First-principles data

Hf6Sn2As in P-62m, No. 189 | r²SCAN, with independent particles | k (film, λ = 365 nm) 2.27 | index of refraction of the film at 365 nm 2.67
Ti4GeN2 in Cmcm, No. 63 | DFT-r2SCAN | r2SCAN superconducting coherence length in the clean limit 3042 nm | intrinsic London penetration depth calculated with r²SCAN 78 nm | twice the first moment of the Eliashberg function α²F(ω) in r2SCAN 497 meV² | Allen–Dynes logarithmic average frequency 30.8 meV